Calculations on a neutral zinc-on-scandium antisite (Zn_Sc) in ScPt2Zn2Ga2 in R-3m, rhombohedral (simulation box of 28 atoms) with HSE06 yield a DOS within ~0.4 eV of EF of 0.309 states/eV per atom.

Calculations on PbCd4SeTe4 in Fmmm, orthorhombic with BLYP yield a DOS within ~0.4 eV of EF of 0.351 states/eV per atom.

With TASK, we obtain for a neutral copper-on-platinum antisite (Cu_Pt) in PtCu2Al in C2/m, monoclinic (simulation box of 36 atoms) a DOS within ~0.4 eV of EF of 0.278 states/eV per atom.

With HSE12s, we obtain for a neutral phosphorus monovacancy (V_P) (5-fold site) in Ca2Ni4ZnP3 in P-4m2, tetragonal (simulation box of 30 atoms) a DOS within ~0.4 eV of EF of 0.317 states/eV per atom.

With r2SCAN+SOC, we obtain for sodium incorporated on the calcium sublattice (Na_Ca) in Ba2CaTaO6 in C2/m, monoclinic (1 out of 4) a DOS within ~0.4 eV of EF of 0.934 states/eV per atom.

Calculations on a neutral Ti vacancy (site 1 of 3) in Ti7VC4 in R3m (24-atom cell) with optPBE-vdW yield a DOS within ~0.4 eV of EF of 0.702 states/eV per atom.

Calculations on LaYBiTe in R3m, rhombohedral with r2SCAN+SOC yield a DOS within ~0.4 eV of EF of 0.453 states/eV per atom.

Calculations on neutral helium at an interstitial site (He_i) in PuCl3 in P63/m, hexagonal (simulation box of 24 atoms) with PBEsol (remark: doubtful) yield a DOS within ~0.4 eV of EF of 1.688 states/eV per atom and a spin polarisation of the electronic states near the Fermi level of 100 %.

With rVV10, we obtain for NbSe2 in P63/mmc, hexagonal a DOS within ~0.4 eV of EF of 0.652 states/eV per atom.

Calculations on a neutral platinum-on-silver antisite (Pt_Ag) (next to 5 Ag and 7 Pt) in Pt7Ag5 in Pmm2, orthorhombic (simulation box of 36 atoms) with r²SCAN yield a DOS within ~0.4 eV of EF of 0.747 states/eV per atom.

With HSE06, we obtain for Bi substituting for Ti in B11 TiAu in P4/nmm (1 in 16) a DOS within ~0.4 eV of EF of 0.376 states/eV per atom.

Calculations on the (100) surface of SrRh2As2 in P21/c, monoclinic (d_slab = 8.4 Å) with OFR2 yield a DOS within ~0.4 eV of EF of 0.418 states/eV per atom.

Calculations on NiAgIn4 in P4/mmm, tetragonal with HSE03 yield a DOS within ~0.4 eV of EF of 0.346 states/eV per atom.

With r2SCAN+SOC, we obtain for a neutral Ca vacancy in SrCaBi6 in P4/mmm (32-atom cell) (remark: doubtful) a DOS within ~0.4 eV of EF of 0.558 states/eV per atom.

Calculations on selenium incorporated on the phosphorus sublattice (Se_P) (4-fold site) in SrRh4P3 in P4/mmm, tetragonal (1 out of 12) with vdW-DF3-opt1 yield a DOS within ~0.4 eV of EF of 0.406 states/eV per atom.

With r2SCAN+D3(BJ), we obtain for Ba3TaSn2O9 in P4/mmm, tetragonal a DOS within ~0.4 eV of EF of 0.115 states/eV per atom.